Calculated properties

Formula, Symmetry, Functional, DOS within ~0.4 eV of EF [states/eV per atom]
In2PtY6, P-62m, v2-sregTM, 1.349